Computed values

Task: estimate the PBEsol ΔSCF on r2SCAN+rVV10 geometries result for a C atom (in a molecule with no bond to the surface; bonded to 3 H and N; one of 2 alike) of intact adsorbed SiH3(NMe2) on α-cristobalite SiO$_2$(101) with 4.9 Q³ silanols/nm² (adsorbed at a surface density of 0.61 × 10¹⁴ per cm²) (remark: not checked against measurements).
Answer: core-level C 1s binding-energy shift (relative to C bonded to 3 H and N in gaseous SiH3(NMe2)) -0.10 eV